Calculated properties

Formula	Space group	Theory	Hyperbolic spectral bandwidth Δ(ħω) [eV]	Average interband contribution to Im(ε) in the 800–2500 nm range
Nb₂PdCu	P4/mmm	DFT (r2SCAN)	0.00	41
Sr₂Pt₄Sn₃Sb	P-4m2	DFT (r2SCAN)	0.00	36